Computed values

1. tungsten monocarbide (P-6m2, #187), randomly distributed O_C substitutional defects, concentration 24% on the carbon sublattice, 11.8 per 100 sites overall: GGA-PBEsol density of states at the Fermi level 0.35 states/(eV atom)
2. (101) face of alpha-cristobalite SiO2 carrying 4.9 hydroxyls per square nanometre as single silanols, O atom (bonded to C and Al) of intact adsorbed Al(OMe)3, surface coverage 0.61 nm⁻²: PBEsol ΔSCF on r2SCAN+rVV10 geometries (remark: its lab check passed, but had no case like this) O 1s core ionization energy (relative to the vacuum level of the surface with no adsorbate, calibrated using one experimental peak) 536.88 eV, XPS chemical shift of O 1s from the substrate component -1.06 eV
3. gas-phase electron-impact dissociative ionization SiH3(NC4H8) + e⁻ → NC4H8⁺ (rearranged) + SiH3 + 2e⁻, ligand: pyrrolidino: PBE0-D3(BJ)//ωB97X-D3(BJ) (remark: not checked against measurements) thermodynamic threshold (T = 0 K) 8.85 eV
4. gaseous Ru(C2H4)Cp(CO)2: ωB97M-V//ωB97X-D3(BJ) GS spin multiplicity 2
5. amorphous SiOCN with 11% H (modelled as Si40O40N18C10H14), one Ne atom, at one cell's bottleneck, in a ring of 7 Si, 2 N and 5 O atoms, centred 1.73 Å from the nearest atom of the undisturbed glass, closest contact Ne to O 2.31 Å: r2SCAN+rVV10 (remark: the glass is a bond-switching model) length of the diffusive jump over the energy barrier 5.8 Å, largest net host-atom displacement for the hop across the barrier 0.0 Å, hopping barrier for that one jump from its shallower minimum, using coarser settings 1.15 eV, diffusion barrier of that individual hop from its more stable site, with coarser settings 1.15 eV
6. GeO2/Ge(110), O atom (bonded to 2 Ge at 1.74 Å with an angle of 125°; 5.1 Å into the amorphous GeO2 from the interface) in a stack: r2SCAN ΔSCF on HSE06 geometries (remark: atoms' shifts narrowly missed their lab check; one small model of the interface) O 1s core-level shift with respect to the mean binding energy in the a-GeO2 interior 0.10 eV
7. CH3C(N)NCH2O/Cu(111) adsorption system: r2SCAN+rVV10//rev-vdW-DF2 (remark: the same calculation in rev-vdW-DF2 missed its lab check) energy of formation from CH4(g), NH3(g), H2O(g) and H2(g) 4.78 eV
8. gaseous BiS, name: bismuth monosulfide: binary-encounter-Bethe (BEB) theory on Hartree-Fock orbitals with an ωB97M-V threshold (remark: not checked against measurements) total ionization cross section at an incident electron energy of 8 eV 0.0254 Å², total ionization cross section at an incident electron energy of 10 eV 0.589 Å², total ionization cross section at an incident electron energy of 12 eV 1.64 Å², total ionization cross section at an incident electron energy of 15 eV 3.45 Å², total ionization cross section at an incident electron energy of 20 eV 5.59 Å², total ionization cross section at an incident electron energy of 30 eV 7.89 Å²